crystal; space group; functional; normalized volume derivative of the magnetic moment, (V/M)(dM/dV); bulk modulus [GPa]
Ni3Pt; Cmcm; DFT-r2SCAN; 0.80; 210
La6PtP2Se3; C2/m; r2SCAN+rVV10; 6.78; 73.1